Computed values

| Formula | Space group | Method | Remark | Result |
|---|---|---|---|---|
| Hf1 Pt1 S1 Se3 Te2 Zr1 | Cm, #8 | r2SCAN+D3(BJ) | - | ρ 7.239 g/cm^3; mean nearest-neighbour distance 2.582 Å; length of lattice vector a 18.98 Å; cell parameter along the b axis 3.802 Å; length of lattice vector c 6.292 Å; β (conventional cell) 91.84 ° |
| MgTa2C | R-3m | PET-OMAD-S (machine-learned potential) | without LO-TO splitting | highest optical phonon frequency at Γ 720 cm^-1 |